First-principles data

When BeTe (F-43m) (+2.4% uniaxial strain along [110], other dimensions held) is calculated with PBEsol, the hole effective mass (harmonic mean over directions) is 0.282 m0, the E(ε) − E(0) is 4.254 meV atom⁻¹ and the stress along the uniaxial loading direction (positive for tension) is 2.727 GPa.
We ran LDA on cubic Cs2KIrO6 (Fm-3m) (remark: doubtful) and found that its hole effective mass (harmonic mean over directions) is 4.870 m0.